First-principles data

Within DFT (LDA), WC-type CrC in P-6m2 is found to have a V/N of 7.9 Å^3/atom. HfGeN2 in P4/mmm was studied in DFT-PBEsol, where its enthalpy of formation equals -0.70 eV atom⁻¹. Within DFT (LDA), NaNbSe2 in P63/mmc ((0001) biaxial strain, ε = -1.2%) is found to have a computed energy gap of 0.46 eV. Fe2CoNi in P4mm (+1.5% strain applied along the [110] axis) was studied in DFT-PBEsol, where its DOS near EF (about ±0.4 eV) equals 1.053 states/eV per atom, its spin polarisation near the Fermi level equals -65.11 %, its maximum local spin moment equals 2.707 Bohr magnetons, its energy relative to the unstrained structure equals 1.727 meV atom⁻¹ and its uniaxial stress (tension positive) equals 3.907 GPa.